* trigonal NaAgCdSe2 in No. 156: vdW-DF-cx (remark: doubtful: it includes the strain energy of another functional's geometry) formation energy from the elements -0.61 eV/atom
* trigonal HfZr2S6 in No. 162, atomically thin sheet, 1 layer: rev-vdW-DF2 formation energy from the elements -1.64 eV/atom